Compound; Space group; Case; Functional; Remark; Result
Au3Na2KSbP; R3m; -; rMGGAC; -; directionally averaged hole effective mass (harmonic mean) 0.284 m0
SnCdTeO6; P312; -; DFT (r2SCAN); doubtful; directionally averaged hole effective mass (harmonic mean) 1.229 m0
AlAgCOCl4; P-1; -; r2SCAN+D3(BJ); doubtful; directionally averaged hole effective mass (harmonic mean) 5.851 m0
MgCd4SeTe4; R3m; -; AM05; -; directionally averaged hole effective mass (harmonic mean) 0.217 m0
W2Se2STe; Cm; -; vdW-DF-C09; doubtful; directionally averaged hole effective mass (harmonic mean) 2.123 m0
AuSr2P; R3m; -; TASK; doubtful; directionally averaged hole effective mass (harmonic mean) 1.688 m0
Na4Rb3CsSe2Te2; I4mm; -; LMBJ; doubtful; directionally averaged hole effective mass (harmonic mean) 1.508 m0
TiSiO4; Pmc21; -; DFT (r2SCAN); -; directionally averaged hole effective mass (harmonic mean) 3.628 m0
Mg3Be3S5Te; P3m1; -; DFT (r2SCAN); -; directionally averaged hole effective mass (harmonic mean) 0.388 m0
Zn4PbSe5; Imm2; -; GLLB-SC; doubtful; directionally averaged hole effective mass (harmonic mean) 0.797 m0
YBiCu2O4; P-3m1; 1 + 1 superlattice; DFT (r2SCAN); -; "directionally averaged hole effective mass (harmonic mean) 1.679 m0; 50th-percentile optical transition energy 5.513 eV"
Sr2BaH3O3Br3; R3; -; DFT (PBEsol); -; "directionally averaged hole effective mass (harmonic mean) 1.005 m0; arithmetic mean of the Voigt and Reuss shear moduli 11.25 GPa; polycrystalline Young's modulus (Hill) 30.38 GPa; frequency of the highest optical mode at Γ in the computed cell 3572 1/cm; mixing energy relative to SrHOBr and BaHOBr in the P3m1 structure -3.297 meV/atom; polycrystalline Poisson's ratio ν (Hill average) 0.350"